Compound; Symmetry; System; Theory; Remark; Isotropic hyperfine parameter a for zirconium-91 [MHz]
monoclinic zirconium oxide; -; chlorine–niobium defect pair (Cl_O–Nb_Zr), charge -1, spin 1/2, on the O site with 3 Zr at a mean 2.09 Å, about C1 symmetry, nucleus: Zr with 6 O at 2.03 to 2.26 Å and 1 Cl at 2.61 Å, 3.62 Å from the atom with the most spin; DD-PBE0 on HSE06 geometries; "hardly checked against measurements for such a metal; the isotropic part is numerically unsure by about 3 MHz; the isotropic part lacks core polarization"; -11.6
ordered Hf0.5Zr0.5O2; Pc; gallium–yttrium defect pair (Ga_Hf–Y_Hf), polar orthorhombic phase, Hf and Zr in alternate (001) planes, charge -1, spin 1/2, about C1 symmetry, nucleus: Zr with 7 O at 2.02 to 2.27 Å, 2.27 Å from the atom with the most spin; PBEsol on HSE06 geometries; "a lower, rearranged state exists; the isotropic part is numerically unsure by about 3 MHz; the isotropic part lacks core polarization"; 4.99